Calculated properties

compound; case; method; remark; result
the aqueous cleavage of the Si-N bond of Si(OH)F2-NHSiH3 (a cluster model of silicon nitride) by F⁻ with NH4⁺; 3 further explicit waters, etchant at 1 mol/L, its parts already together, associative path; LC-ωPBE-D3(BJ)/SMD//B3LYP-D4; "this method missed its lab check; in ωB97M-V/SMD it lies below a neighboring minimum, so is no barrier from that side"; free energy of the H-transfer transition state TS3 relative to the isolated reactants at 25 °C 11.9 kJ/mol
aqueous etching of the Ge-Ge bond of a corner Ge(OH)-Ge on a ten-atom germanium cage capped with H (a cluster model of a (111) germanium face) by HF2⁻; associative attack at 1 molar etchant, with 3 more water molecules included explicitly; ωB97M-V/SMD//B3LYP-D4; "this method missed its lab check; in ωB97M-V/SMD it lies below a neighboring minimum, so is no barrier from that side"; "G(TS3, 2 H transfers) − ΣG(isolated reactants) at 25 °C 124.6 kJ/mol; ΔG(isolated reactants → H-transfer TS4) at 25 °C 122.9 kJ/mol"